vdW-DF2 run on Hf(OiPr)4 adsorbed on Ru(0001), with a quarter layer of O in hcp hollows (2×2), associative (non-dissociative) adsorption at 0.57 nm⁻² finished: shortest bond from adsorbate Hf to surface O = 2.25 Å